Calculated properties

| compound | space group | case | theory | result |
|---|---|---|---|---|
| trigonal Ti₃C₂N | #164 | lattice parameters set to Zr₃C₂N values | PBEsol | lowest optical phonon at the zone centre (negative if imaginary) 38.55 cm⁻¹ |
| tetragonal PbSnSe₂ | #123 | +1.6% biaxial strain in (001), no Poisson relaxation | PET-OMAD-S (machine-learned potential) | lowest optical phonon at the zone centre (negative if imaginary) -56.12 cm⁻¹ |
| tetragonal SrRh₂As₂ | #139 | +1.2% uniaxial strain parallel to [001] | HSE06 | lowest optical phonon at the zone centre (negative if imaginary) 94.49 cm⁻¹ |
| In3Al4P7 | R3m | +3.6% uniaxial strain along [1-100] | PBEsol | lowest optical phonon at the zone centre (negative if imaginary) 36.16 cm⁻¹; mean electronic relative permittivity 9.450; long-wavelength refractive index (mean over directions) 3.074 |